formula, system, theory, remark, result
Cl at the Σ3 (111)[1-10] symmetric tilt grain boundary in bcc Mo, "substituting for Mo, 2.91 solute atoms per nm²", r²SCAN + Landauer transport, this method missed its lab check on pure metals' clean boundaries; the solute changed the boundary's structure; may not be converged, change in specific resistance relative to the clean grain boundary 0.209 fΩ m²; specific resistance (resistance × area) 0.996 fΩ m²; mean reflection coefficient for electrons 54.6 %; Landauer conductance per unit area 0.5487 ×10¹⁵ S/m²
BCl3/bixbyite-Y2O3(111) (clean surface), "coverage 0.52 per nm², reacted: split into BCl2 (on O) and Cl (on Y), 1 B-Cl bond opened", HSE06-D3//r²SCAN+rVV10, not checked against measurements; other products may be lower, E_ads for reactive adsorption from the gas phase (negative if exothermic) -4.46 eV